The yttrium-magnesium pair (Y(Hf)–Mg(Hf)) in monoclinic HfO2 (P21/c, no. 14) (charge 0, spin 1/2, about C1 symmetry, nucleus: Mg with 6 O at 1.98 to 2.30 Å, part of the defect, 2.3 Å from the atom with the most spin) was studied in DD-PBE0 on HSE06 geometries, where its net spin on the atom (in its Voronoi cell) equals 0.002 electrons.